{"compound": "AgCNS", "space_group": "No. 160", "system": "[11̄00] axis strained uniaxially by +1%", "method": "r²SCAN+SOC", "energy relative to the unstrained structure [meV atom⁻¹]": 0.056, "tension-positive uniaxial stress [GPa]": 0.081}
{"compound": "Ag3NbSe4", "space_group": "P-43m", "method": "TASK", "computed bandgap [eV]": 1.86}
{"compound": "epsilon-tricobalt nitride", "method": "HISS", "remark": "doubtful: the cell isn't fully relaxed", "average DOS within approximately ±0.2 eV of the Fermi level [states/eV per atom]": 0.263, "spin polarization ratio near the Fermi energy [%]": -35.04, "largest single-site spin moment (m_max) [Bohr magnetons]": 2.180}
{"compound": "Sr₂Zn₃Al", "space_group": "No. 187", "method": "hybrid DFT (HSE06)", "average DOS within approximately ±0.2 eV of the Fermi level [states/eV per atom]": 0.521}
{"compound": "Y₃ScCu₄", "space_group": "No. 123", "method": "DFT (PBEsol)", "elastic stiffness constant C33 [GPa]": 134.8, "elastic stiffness constant C44 [GPa]": 40.89, "VRH Poisson's ratio": 0.289, "longitudinal acoustic velocity (polycrystalline average) [km/s]": 4.708, "transverse acoustic velocity v_T in polycrystalline form [km/s]": 2.565, "Debye temperature (elastic) [K]": 318.4}
{"compound": "NiCu₃Al₂", "space_group": "No. 164", "method": "PET-OMat-S (machine-learned potential)", "elastic stiffness constant C44 [GPa]": 51.00, "VRH Poisson's ratio": 0.331, "longitudinal acoustic velocity (polycrystalline average) [km/s]": 5.444, "transverse acoustic velocity v_T in polycrystalline form [km/s]": 2.738, "Debye temperature (elastic) [K]": 391.3}
{"compound": "ScLuTe₃", "space_group": "No. 36", "method": "CAM-B3LYP", "computed bandgap [eV]": 3.75}
{"compound": "Si5CGe4", "space_group": "I-4m2", "system": "at 6 GPa", "method": "MACE-MPA-0 (machine-learned potential)", "remark": "without LO-TO splitting", "maximum zone-center phonon frequency (no LO-TO splitting) [cm⁻¹]": 524}
{"compound": "YAgTe₂", "space_group": "No. 25", "method": "DFT (PBEsol)", "volume per atom [A^3/atom]": 27.1}
{"compound": "WAlO₄", "space_group": "No. 65", "system": "ε_biax = +2% in the (001) plane", "method": "DFT (PBEsol)", "average DOS within approximately ±0.2 eV of the Fermi level [states/eV per atom]": 0.227, "energy relative to the unstrained structure [meV atom⁻¹]": 12.29, "average in-plane stress (σ_xx + σ_yy)/2 (tensile > 0) [GPa]": 9.659}
{"compound": "Nb₃Ni₂", "space_group": "No. 139", "method": "r²SCAN+SOC", "volume per atom [A^3/atom]": 15.1}
{"compound": "TiAuGa", "space_group": "F-43m", "method": "DFT (PBEsol)", "remark": "doubtful", "low-frequency dielectric constant": 27.9}
{"compound": "Zr₂MgIn", "space_group": "No. 139", "method": "DFT-LDA", "volume per atom [A^3/atom]": 20.5}
{"compound": "Y4Ti4Sn3Ge", "space_group": "I4mm", "method": "PET-OMat-S (machine-learned potential)", "B_0 [GPa]": 75}
{"compound": "HgGeS", "space_group": "No. 156", "method": "r²SCAN+rVV10", "length of lattice vector a [angstrom]": 3.437, "c-axis lattice parameter [angstrom]": 7.330, "volumetric mass density [g/cm^3]": 6.758, "mean nearest-neighbour distance [angstrom]": 2.747, "shortest bond length from Ge to its first coordination sphere [angstrom]": 2.402, "longest Ge bond length in the first coordination shell [angstrom]": 2.402}
{"compound": "CoPt₄Ni", "space_group": "No. 123", "system": "[100] axis strained uniaxially by +2.25%", "method": "DFT-LDA", "net magnetic moment μ [μB per atom]": 0.60}
{"compound": "Ca₄Pt₂FeNiN₂", "space_group": "No. 139", "system": "ε_biax = -0.8% in the (001) plane", "method": "MACE-MPA-0 (machine-learned potential)", "remark": "without LO-TO splitting", "maximum zone-center phonon frequency (no LO-TO splitting) [cm⁻¹]": 753}
{"compound": "Sr₆STeSe₄", "space_group": "No. 12", "system": "using the Ba₆STeSe₄ cell parameters", "method": "HSEsol", "computed bandgap [eV]": 2.89}
{"compound": "NbAu₅", "space_group": "No. 65", "system": "[001] axis strained uniaxially by -1.6%", "method": "DFT (r2SCAN)", "remark": "without LO-TO splitting", "maximum zone-center phonon frequency (no LO-TO splitting) [cm⁻¹]": 166}
{"compound": "ScIr3", "space_group": "Pm-3m", "system": "on the lattice of TiIr3", "method": "HSEsol", "remark": "without LO-TO splitting", "maximum zone-center phonon frequency (no LO-TO splitting) [cm⁻¹]": 299}
{"compound": "CaMnF₆", "space_group": "No. 148", "system": "ε = -4.5% along [0001], all other strain components zero", "method": "hybrid DFT (HSE06)", "remark": "without LO-TO splitting", "maximum zone-center phonon frequency (no LO-TO splitting) [cm⁻¹]": 655}
{"compound": "Pd2Cu2InSn", "space_group": "I4mm", "method": "DFT (PBEsol)", "volume per atom [A^3/atom]": 16.3}
{"compound": "V3Mo3N4", "space_group": "P4mm", "method": "hybrid DFT (HSE06)", "volume per atom [A^3/atom]": 10.1}
{"compound": "FeBi₂", "space_group": "No. 140", "method": "HISS", "net magnetic moment μ [μB per atom]": 1.05}
{"compound": "MgHfN2", "space_group": "R-3m", "system": "-0.5% uniaxial strain along [0001]", "method": "PET-OMAD-S (machine-learned potential)", "volume per atom [A^3/atom]": 11.0}
{"compound": "Hf₃N", "space_group": "No. 167", "method": "hybrid DFT (HSE06)", "volume per atom [A^3/atom]": 17.4}
{"compound": "LiY₂C₃O₉F", "space_group": "No. 187", "method": "TASK", "directionally averaged hole effective mass (harmonic mean) [m_0]": 1.736}
{"compound": "RhInBr₆", "space_group": "No. 5", "method": "DFT (r2SCAN)", "remark": "doubtful: it includes the strain energy of another functional's geometry", "enthalpy of formation [eV atom⁻¹]": -0.94}
{"compound": "AgAuSn2", "space_group": "P4/mmm", "method": "DFT (r2SCAN)", "remark": "doubtful", "mean Fermi speed [10⁵ m/s]": 8.979}
{"compound": "CsRbHCl", "space_group": "No. 160", "system": "ε_biax = -0.8% in the (0001) plane", "method": "DFT (r2SCAN)", "lowest zone-center optical phonon frequency (negative if imaginary) [cm⁻¹]": 51.03}
{"compound": "In₂Al₂PAs₃", "space_group": "No. 115", "system": "ε_biax = +2% in the (110) plane", "method": "DFT (PBEsol)", "volume per atom [A^3/atom]": 25.2}
{"compound": "BaCaCuIn", "space_group": "No. 160", "method": "PET-OMat-S (machine-learned potential)", "lowest zone-center optical phonon frequency (negative if imaginary) [cm⁻¹]": 61.47}